crystal	system	functional	remark	result
a regular C-C bond with added 2 H near the interface of SiO2 on the polar faces of 4H-SiC (model 4)	1.1 Å into the 4H-SiC from interface 1, the Si face, (0001), of 4H-SiC against SiO2	HSE06	one site in one model; the defect moves or rebonds away from this site	total spin magnetisation in charge state 0 0.00 μB
O vacancy near the Al2O3/As-terminated In0.5Ga0.5As(001) interface	3.6 Å into the amorphous Al2O3 from interface 1, the upper As-terminated (001) face of In0.5Ga0.5As against Al2O3, at a site bonded to 3 Al	HSE06	one site in one model	total spin magnetisation in charge state 0 0.00 μB; d(Al–Al), shortest across the vacancy in the 0 charge state 2.72 Å